Computed values

Task: estimate the rev-vdW-DF2 result for *COOH → *CO2 + *H over Mo(111).
Answer: TS O···H distance (bond cleavage) 1.24 angstrom, absolute value of the transition-state imaginary frequency, frozen slab 1348 cm^-1, Bader charge on the adsorbate in the transition state (net) -1.15 e and ZPE(TS) − ZPE(reactant state) -0.20 eV